Computed values

According to r²SCAN with HSE06 band edges, the Ta2C/ZnO (10-10) metal-semiconductor junction (remark: this method failed its lab check) has a ΦBn of -0.07 eV and a ΦBp of 2.57 eV.
At the r²SCAN+rVV10 with HSE06 band edges level, monolayer PdS2 on Nb(110) (remark: the sheet didn't stay whole; this method failed a lab check: a barrier's change between two contacts, against spectra) shows a ΦBn of 1.381 eV and a ΦBp of 0.856 eV.
At the r²SCAN+rVV10 with HSE06 band edges level, the Pnma HfSi (210)/Pca21 HfO2 (100) interface (remark: this method failed a lab check: a barrier's change between two metals on one substrate) shows a ΦBn of 1.83 eV and a ΦBp of 4.21 eV.
According to r²SCAN with hybrid band edges, amorphous Al0.5B0.5O0.33N0.78 on GaN (remark: a learned potential made the glass; this method failed a lab check: barrier for electrons) has a conduction band offset (CBO, Al0.5B0.5O0.33N0.78 relative to GaN) of 2.572 eV.
At the r²SCAN with HSE06 band edges level, the NbSi2/GaAs (001) metal-semiconductor junction (remark: this method failed a lab check: a barrier's change between two contacts on one III–V crystal; this method failed a lab check: a barrier's change between two nitrides or other such compounds on Si or Ge) shows a ΦBn of 0.53 eV and a ΦBp of 0.70 eV.
At the r²SCAN+rVV10 with HSE06 band edges level, an Au (001) coating on KBr (001) (rock salt structure) shows a ΦBn of 2.93 eV.
According to r²SCAN+rVV10 with HSE06 band edges, a Sb (0001) coating on LaInO3 (001) (orthorhombic perovskite structure) has a ΦBn of 1.57 eV.
According to r²SCAN+rVV10 with HSE06 band edges, the Pm-3m ThTe (111)/P63/mmc InSe (0001) interface (remark: this method failed a lab check: a barrier's change between two metals on one substrate) has a ΦBn of 0.84 eV and a ΦBp of 0.28 eV.
According to r²SCAN with HSE06 band edges, ScIn3 on O-terminated diamond(001) (remark: this method failed its lab check) has a ΦBn of 4.09 eV and a ΦBp of 1.21 eV.
At the r²SCAN with HSE06 band edges level, the CaGe/3C-SiC (001) metal-semiconductor junction (remark: this method failed its lab check) shows a ΦBn of 0.57 eV and a ΦBp of 1.65 eV.
According to r²SCAN with HSE06 band edges, the MgLa/Ge (111) metal-semiconductor junction (remark: this method failed its lab check) has a ΦBn of 0.53 eV and a ΦBp of 0.12 eV.
At the r²SCAN with HSE06 band edges level, the TaV2/Si (111) metal-semiconductor junction (remark: this method failed its lab check) shows a ΦBn of 0.38 eV and a ΦBp of 0.74 eV.
At the r²SCAN+rVV10 with HSE06 band edges level, the P63/mmc Ti2AlC (0001)/Pm-3m KHgF3 (110) interface (remark: this method failed a lab check: a barrier's change between two metals on one substrate) shows a ΦBn of -0.29 eV and a ΦBp of 2.45 eV.
According to r²SCAN with HSE06 band edges, the ScAg4/3C-SiC (110) metal-semiconductor junction (remark: this method failed its lab check) has a ΦBn of 0.67 eV and a ΦBp of 1.55 eV.
According to r²SCAN+rVV10 with HSE06 band edges, Ag(001) on ZrO2(001) (tetragonal zirconia structure) has a ΦBn of 0.98 eV.
According to r²SCAN with HSE06 band edges, the Nb6C5/AlGaN2 (0001) metal-semiconductor junction (remark: this method failed its lab check) has a ΦBn of 2.10 eV and a ΦBp of 2.08 eV.
At the r²SCAN with HSE06 band edges level, the WIr3/AlN (0001) metal-semiconductor junction (remark: this method failed its lab check) shows a ΦBn of 3.32 eV and a ΦBp of 2.29 eV.
At the r²SCAN with HSE06 band edges level, the RhSi/Ge (110) metal-semiconductor junction shows a ΦBn of 0.66 eV and a ΦBp of -0.01 eV.
According to r²SCAN+rVV10 with HSE06 band edges, the Pnma Pd3B (010)/P21 Te2O5 (001) interface (remark: this method failed a lab check: a barrier's change between two metals on one substrate) has a ΦBn of 0.28 eV and a ΦBp of 3.05 eV.
At the r²SCAN with HSE06 band edges level, the CoSi2/Si (111) metal-semiconductor junction, with segregated N (remark: this method failed its lab check) shows a ΦBn of 0.54 eV and a ΦBp of 0.58 eV.
According to r²SCAN+rVV10 with HSE06 band edges, the P63/mmc Hf (0001)/R-3 ZnSnF6 (01-12) interface (remark: this method failed a lab check: a barrier's change between two metals on one substrate) has a ΦBn of 0.20 eV and a ΦBp of 6.13 eV.
At the r²SCAN with hybrid band edges level, Si covered by a-Y0.7Zr0.3O1.65 (remark: a learned potential made the glass; this method failed its lab check) shows a conduction band offset (CBO, Y0.7Zr0.3O1.65 relative to Si) of 1.788 eV and a valence band offset (VBO, hole barrier) of 3.127 eV.
At the r²SCAN with HSE06 band edges level, Hf5Ga3 on CdSe(000-1) (remark: this method failed its lab check) shows a ΦBn of -0.46 eV and a ΦBp of 1.88 eV.
According to r²SCAN+rVV10 with HSE06 band edges, the Cmcm ZrSi2 (001)/P-3m1 SrMg2Sb2 (10-11) interface (remark: this method failed a lab check: a barrier's change between two metals on one substrate) has a ΦBn of 1.11 eV and a ΦBp of 0.18 eV.
According to r²SCAN+rVV10 with HSE06 band edges, the P-6m2 ZrTe (10-10)/F-43m ZrCoBi (100) interface (remark: this method failed a lab check: a barrier's change between two metals on one substrate) has a ΦBn of 0.49 eV and a ΦBp of 0.80 eV.
According to r²SCAN+rVV10 with HSE06 band edges, a Bi (0001) coating on TiO2 (110) (brookite structure) has a ΦBn of 0.47 eV.
According to r²SCAN+rVV10 with HSE06 band edges, P63/mmc V2AlC(0001) on R-3m BaTiF6(11-20) (remark: this method failed a lab check: a barrier's change between two metals on one substrate) has a ΦBn of 0.53 eV and a ΦBp of 6.10 eV.
According to r²SCAN with HSE06 band edges, the Ho/c-BN (110) metal-semiconductor junction (remark: this method failed its lab check; 4f levels left out) has a ΦBn of 3.16 eV and a ΦBp of 2.62 eV.
According to r²SCAN+rVV10 with HSE06 band edges, the P4/mmm TiAl (101)/P42/mnm SnO2 (101) interface (remark: this method failed a lab check: a barrier's change between two metals on one substrate) has a ΦBn of -0.38 eV and a ΦBp of 3.23 eV.
According to r²SCAN with HSE06 band edges, the YSb/AlN (000-1) metal-semiconductor junction (remark: this method failed its lab check) has a ΦBn of 1.95 eV and a ΦBp of 3.66 eV.
According to r²SCAN+rVV10 with HSE06 band edges, the Fm-3m Ag (100)/P42/mnm SnO2 (110) interface (remark: this method failed a lab check: a barrier's change between two metals on one substrate) has a ΦBn of -0.23 eV and a ΦBp of 3.08 eV. As measured, Ag on SnO2 has a Schottky barrier for electrons of 0.65 eV (298 K, photoresponse).
At the r²SCAN with HSE06 band edges level, Ti2Ga on β-Ga2O3(100) (remark: this method failed its lab check) shows a ΦBn of 0.14 eV and a ΦBp of 4.05 eV.